| formula | symmetry | system | method | remark | result |
|---|---|---|---|---|---|
| Ba2VO3H | Immm | - | HSE06 hybrid DFT | - | enthalpy of formation -2.35 eV per atom |
| CuNiLaNaAs<sub>2</sub> | P-6m2 | under biaxial strain of -0.8% in the (0001) plane | PET-OMat-S (machine-learned potential) | - | E<sub>strain</sub> 1.511 meV atom⁻¹; avg. in-plane stress (+ = tension) -1.495 GPa |
| CdAu<sub>4</sub>Ca<sub>5</sub> | P4/mmm | - | SevenNet-0 (machine-learned potential) | - | frequency of the lowest Γ-point optical mode (negative values denote imaginary frequencies) 25.69 cm^-1 |
| PdTa<sub>5</sub> | P4/mmm | - | PET-OMAD-S (machine-learned potential) | - | frequency of the lowest Γ-point optical mode (negative values denote imaginary frequencies) 69.08 cm^-1 |
| Co<sub>3</sub>TiB<sub>2</sub> | P6/mmm | - | PET-OMat-S (machine-learned potential) | - | frequency of the lowest Γ-point optical mode (negative values denote imaginary frequencies) 87.95 cm^-1 |
| Pb<sub>3</sub>Sn<sub>3</sub>STe<sub>5</sub> | Cm | under biaxial strain of -0.8% in the (001) plane | PET-MAD-S 1.6 (machine-learned potential) | - | volume 32.6 Å³ per atom |
| BaCaTi2O6 | Amm2 | +3% biaxial strain in the (010) plane, other dimensions held | DFT (PBEsol) | - | directionally averaged hole effective mass (harmonic mean) 1.381 m_e; E<sub>strain</sub> 19.88 meV atom⁻¹; avg. in-plane stress (+ = tension) 8.349 GPa |
| Co<sub>2</sub>Au<sub>2</sub>TeO<sub>6</sub> | C2/m | +4.5% biaxial strain in (010), no Poisson relaxation | optB86b-vdW+SOC | - | magnetization M 0.54 μB/atom |
| AgNCO | P2<sub>1</sub>/m | - | r²SCAN+D3(BJ) | doubtful | directionally averaged hole effective mass (harmonic mean) 1.574 m_e |
| krypton | Im-3m | - | HSE06+D3 | doubtful: two programs disagree under rVV10 | volume 55.4 Å³ per atom |
| C<sub>16</sub>H<sub>10</sub>CdN<sub>4</sub>O<sub>2</sub> | P-1 | - | rVV10 | - | B<sub>0</sub> 19 GPa |
| MoMnNi2 | I4/mmm | - | r2SCAN meta-GGA | doubtful | lattice constant a 3.618 Å; c-axis lattice parameter 7.446 Å; calculated density 9.140 g/cm³; ⟨d<sub>NN</sub>⟩ 2.559 Å |
| Mo<sub>2</sub>NbSe<sub>4</sub>Te<sub>2</sub> | P-6m2 | - | HSE06+D3(BJ) | - | magnetization M 0.09 μB/atom |
| Ni<sub>8</sub>PtFeMn<sub>2</sub> | Cm | under biaxial strain of -1.6% in the (100) plane | r2SCAN meta-GGA | - | density of electronic states g(E) within roughly 0.4 eV on either side of the Fermi level 0.508 states/eV per atom; near-E<sub>F</sub> spin polarization -34.31 %; maximum spin magnetic moment on a single atom 3.648 μB; E<sub>strain</sub> 7.250 meV atom⁻¹; avg. in-plane stress (+ = tension) -6.413 GPa |
| V2Mo2Se3Te5 | Cm | at 8 GPa | r²SCAN+rVV10 | - | density of electronic states g(E) within roughly 0.4 eV on either side of the Fermi level 0.545 states/eV per atom |
| PtCoW<sub>2</sub>Nb<sub>4</sub> | R-3m | - | r2SCAN meta-GGA | - | calculated density 12.61 g/cm³; ⟨d<sub>NN</sub>⟩ 2.723 Å; lattice constant a 4.525 Å; c-axis lattice parameter 22.13 Å; average distance from the Pt site to its 8 nearest neighbors 2.802 Å |